zinc silicide (Zn2Si) (Fm-3m) by vdW-DF3-opt1 → bulk modulus 80 GPa
cobalt tin chloride (CoSnCl6) (R-3) by r2SCAN → Hill shear modulus 22.63 GPa, modulus of elasticity (Hill average) 55.24 GPa, elastic modulus C11 54.07 GPa, elastic modulus C12 12.01 GPa, elastic modulus C13 24.08 GPa, elastic modulus C33 78.02 GPa